Computed values

According to SevenNet-0 (machine-learned potential), Ta3NbW2 (P4/mmm) has a formation energy of -0.15 eV per atom.